monoclinic STeW in Cm was studied in r²SCAN+rVV10, where its computed bandgap equals 0.41 eV. rhombohedral CaINaTe in R3m was studied in PBEsol0, where its computed bandgap equals 3.97 eV. tetragonal CaF4Hg in P4/mmm was studied in r²SCAN+D3(BJ), where its effective mass of electrons equals 0.52 mₑ. orthorhombic Ni2Sc2Si in Immm was studied in DFT (r2SCAN) (remark: without LO-TO splitting), where its ω_max(Γ) equals 384 cm⁻¹. Within revTPSS, orthorhombic HfO8Sn3 in Pmmm is found to have a computed bandgap of 1.80 eV. trigonal Au2Cu9Ga in P-3m1 was studied in DFT (r2SCAN), where its lowest optical-branch frequency at the BZ center (negative for an imaginary mode) equals 65.57 cm⁻¹. Within DFT (r2SCAN), Ba2SrIn in P4mm is found to have a mean atomic volume of 49.8 Å³ per atom. orthorhombic Mg3O4Zn in Cmmm (ε_biax = +1% in the (001) plane) was studied in DFT (PBEsol), where its strain energy E_s equals 1.935 meV/atom and its half-trace of the in-plane stress tensor (compression negative) equals 3.545 GPa. tetragonal CCo2RuSc in P4/mmm (ε_biax = -2% in the (001) plane) was studied in hybrid DFT (HSE06), where its near-Fermi-level density of states (DOS, window half-width ≈ 0.2 eV) equals 0.268 states/eV per atom, its spin polarization near the Fermi level equals 28.93 % and its maximum spin magnetic moment on a single atom equals 1.612 μ_B. Au2PdSn in R3m was studied in r²SCAN+D3(BJ)-ATM, where its formation energy from the elements equals -0.09 eV per atom. orthorhombic Al3Li in Cmmm was studied in DFT (r2SCAN), where its electron-phonon interaction constant lambda equals 0.522 and its electron mean free path (EMFP) at 300 K equals 13.31 nm. Within SevenNet-l3i5 (machine-learned potential), SrMgO2 in P4/nmm (remark: doubtful: the cell is unstable against strain in DFT) is found to have an elastic constant C11 of -598.5 GPa, an elastic constant C12 of 857.5 GPa, an elastic constant C13 of 35.28 GPa, an elastic constant C33 of 170.4 GPa and an elastic constant C44 of 41.56 GPa.